Calculated properties

Q: What does r²SCAN give for AlLi2Pt in F-43m?
A: The crystal density is 7.21 g cm⁻³, the decomposition energy (negative if stable) is -18 meV atom⁻¹, the E_coh per atom is 3.83 eV per atom and the density of states at the Fermi level is 0.33 per eV per atom.

Task: estimate the r²SCAN+rVV10 result for La3Sb4Te4Y in Pmm2.
Answer: crystal density 6.87 g cm⁻³, decomposition energy (negative if stable) 13 meV atom⁻¹, E_coh per atom 4.63 eV per atom and density of states at the Fermi level 0.17 per eV per atom

Task: estimate the GGA-PBEsol result for AsCd2I in I-42d.
Answer: crystal density 5.38 g cm⁻³ and decomposition energy (negative if stable) 15 meV atom⁻¹

Q: What does r²SCAN give for Ba6O8Pb in Fm-3m?
A: The crystal density is 6.01 g cm⁻³, the decomposition energy (negative if stable) is 53 meV atom⁻¹ and the E_coh per atom is 4.97 eV per atom.

Task: estimate the r²SCAN+rVV10 result for Ni2Sn2Th in P4/nmm.
Answer: crystal density 10.02 g cm⁻³, decomposition energy (negative if stable) -20 meV atom⁻¹, E_coh per atom 5.18 eV per atom and density of states at the Fermi level 0.43 per eV per atom

Task: estimate the r²SCAN result for BaO4Ru2 in Pmmn.
Answer: crystal density 6.97 g cm⁻³, decomposition energy (negative if stable) 194 meV atom⁻¹ and E_coh per atom 5.24 eV per atom

Task: estimate the GGA-PBEsol result for BaCdSiS4 in Ama2.
Answer: crystal density 3.80 g cm⁻³ and decomposition energy (negative if stable) 6 meV atom⁻¹

Task: estimate the r²SCAN result for KHg2NbMo2Te2Se4 in Cm.
Answer: crystal density 7.16 g cm⁻³, decomposition energy (negative if stable) 45 meV atom⁻¹ and E_coh per atom 3.51 eV per atom